First-principles data

Mo2 Ni1 O8 Pb1 (P$\bar{3}$m1)
functional: r2SCAN+U
occupation n_4d per Mo atom: 3.4
occupied Mo 4d band center relative to the valence band maximum: -3.85 eV
occupation n_2p per O atom: 4.8
occupied O 2p band center relative to the valence band maximum: -2.32 eV